{"compound": "perovskite compound SrHfO3", "system": "orthorhombic Pnma film, (110) epitaxy, isotropic in-plane strain -2%", "method": "DFT (PBEsol)", "remark": "not checked against measurements", "energy of the strained cell relative to the stress-free cell [meV per formula unit]": 44.5, "mean in-plane stress (positive for tension) [GPa]": -6.0}
{"compound": "perovskite PbTiO3", "system": "(001) film at +1% biaxial strain, space group Amm2", "method": "r2SCAN+rVV10", "remark": "not checked against measurements", "energy of the strained cell relative to the stress-free cell [meV per formula unit]": 35.0, "mean in-plane stress (positive for tension) [GPa]": 1.7}
{"compound": "anatase TiO2", "system": "(112) film at -0.5% biaxial strain, space group C2/c", "method": "r2SCAN+rVV10", "remark": "not checked against measurements", "energy of the strained cell relative to the stress-free cell [meV per formula unit]": 1.3, "mean in-plane stress (positive for tension) [GPa]": -1.2}
{"compound": "TiO2:Al (rutile, 2 Al_Ti + 1 V_O in 16 f.u.)", "system": "most stable configuration found, (101)-oriented film, -1% in-plane biaxial strain, P1 symmetry", "method": "r2SCAN+rVV10", "remark": "not checked against measurements; the rutile cell can't hold a distortion that may lower it; for one orientation of the dopants", "energy of the strained cell relative to the stress-free cell [meV per formula unit]": 6.8, "mean in-plane stress (positive for tension) [GPa]": -3.7}
{"compound": "perovskite compound SrZrO3", "system": "epitaxial (110) film, 0% in-plane biaxial strain, P-1 symmetry", "method": "r2SCAN+rVV10", "remark": "not checked against measurements", "energy of the strained cell relative to the stress-free cell [meV per formula unit]": 0.6, "mean in-plane stress (positive for tension) [GPa]": -0.1}
{"compound": "TiO2:Al (rutile, 2 Al_Ti + 1 V_O in 8 f.u.)", "system": "film orientation: (100), in-plane lattice: clamped to RuO2, space group: P1, configuration: lowest in energy found", "method": "DFT (PBEsol)", "remark": "not checked against measurements; functionals give different space groups", "energy of the strained cell relative to the stress-free cell [meV per formula unit]": 61.8, "mean in-plane stress (positive for tension) [GPa]": 5.9, "in-plane lattice-mismatch strain via basal parameter a (negative if compressive) [%]": -1.80, "strain applied to the film plane via the c lattice parameter (tension positive) [%]": 4.96}
{"compound": "TiO2 in the rutile structure", "system": "(101) film coherently strained to RuO2, space group P21/c", "method": "r2SCAN+rVV10", "remark": "not checked against measurements", "energy of the strained cell relative to the stress-free cell [meV per formula unit]": 14.9, "mean in-plane stress (positive for tension) [GPa]": -5.1, "in-plane lattice-mismatch strain via basal parameter a (negative if compressive) [%]": -2.57, "strain applied to the film plane via the c lattice parameter (tension positive) [%]": 5.26}
{"compound": "perovskite compound LaLuO3", "system": "epitaxial (001) film, +3% in-plane biaxial strain, P21/m symmetry", "method": "DFT-LDA", "remark": "not checked against measurements", "energy of the strained cell relative to the stress-free cell [meV per formula unit]": 105.3, "mean in-plane stress (positive for tension) [GPa]": 7.8}
{"compound": "perovskite compound SrSnO3", "system": "orthorhombic Pnma film, (001) epitaxy, isotropic in-plane strain +3%", "method": "DFT (PBEsol)", "remark": "not checked against measurements", "energy of the strained cell relative to the stress-free cell [meV per formula unit]": 95.3, "mean in-plane stress (positive for tension) [GPa]": 7.6}
{"compound": "rutile TiO2 with 1 Al for Ti and 1 Ta for Ti in 8 formula units", "system": "lowest arrangement found, (001) film at -2% biaxial strain, space group Cm", "method": "DFT (PBEsol)", "remark": "not checked against measurements", "energy of the strained cell relative to the stress-free cell [meV per formula unit]": 28.6, "mean in-plane stress (positive for tension) [GPa]": -7.6}
{"compound": "rutile TiO2 with 2 Al for Ti and 1 O vacancy in 16 formula units", "system": "lowest arrangement found, (110) film clamped to the lattice of MoO2, space group C2", "method": "r2SCAN+rVV10", "remark": "not checked against measurements; the rutile cell can't hold a distortion that may lower it; for one orientation of the dopants", "energy of the strained cell relative to the stress-free cell [meV per formula unit]": 180.2, "mean in-plane stress (positive for tension) [GPa]": -4.6, "in-plane lattice-mismatch strain via basal parameter a (negative if compressive) [%]": 6.13, "strain applied to the film plane via the c lattice parameter (tension positive) [%]": -5.44}
{"compound": "rutile TiO2 supercell (8 formula units) with 1 Al substituting for Ti and 1 F for O", "system": "film orientation: (101), in-plane lattice: clamped to MoO2, space group: P1, configuration: lowest in energy found", "method": "DFT-LDA", "remark": "not checked against measurements; for one orientation of the dopants", "energy of the strained cell relative to the stress-free cell [meV per formula unit]": 118.0, "mean in-plane stress (positive for tension) [GPa]": 12.2, "in-plane lattice-mismatch strain via basal parameter a (negative if compressive) [%]": 6.11, "strain applied to the film plane via the c lattice parameter (tension positive) [%]": -5.37}
{"compound": "TiO2:Al (rutile, 2 Al_Ti + 1 V_O in 16 f.u.)", "system": "energetically preferred among sampled configurations, (110) thin film coherent with IrO2, Cm structure", "method": "DFT-LDA", "remark": "not checked against measurements; the rutile cell can't hold a distortion that may lower it; for one orientation of the dopants", "energy of the strained cell relative to the stress-free cell [meV per formula unit]": 157.9, "mean in-plane stress (positive for tension) [GPa]": 9.7, "in-plane lattice-mismatch strain via basal parameter a (negative if compressive) [%]": -2.13, "strain applied to the film plane via the c lattice parameter (tension positive) [%]": 7.81}
{"compound": "perovskite compound BaZrO3", "system": "(001) film at +2% biaxial strain, space group Fmmm", "method": "r2SCAN+rVV10", "remark": "not checked against measurements", "energy of the strained cell relative to the stress-free cell [meV per formula unit]": 62.1, "mean in-plane stress (positive for tension) [GPa]": 6.6}
{"compound": "perovskite compound CaTiO3", "system": "orthorhombic Pnma film, (001) epitaxy, isotropic in-plane strain 0%", "method": "r2SCAN+rVV10", "remark": "not checked against measurements", "energy of the strained cell relative to the stress-free cell [meV per formula unit]": 0.0, "mean in-plane stress (positive for tension) [GPa]": 0.2}
{"compound": "perovskite compound BaTiO3", "system": "epitaxial (001) film, -1% in-plane biaxial strain, P4mm symmetry", "method": "DFT-LDA", "remark": "not checked against measurements; functionals give different space groups", "energy of the strained cell relative to the stress-free cell [meV per formula unit]": 6.0, "mean in-plane stress (positive for tension) [GPa]": -1.9}